Simulation summary

YTe3, freestanding sheet | LDA+SOC | workfunction: 5.02 eV
NbSnSe2Te2, freestanding sheet, under an in-plane biaxial strain of +4.8% | DFT-LDA (remark: doubtful) | workfunction: 5.43 eV
NbSe2, sheet | GGA-PBE | workfunction: 5.54 eV
LaBr2, freestanding sheet | GGA-PBEsol | workfunction: 4.05 eV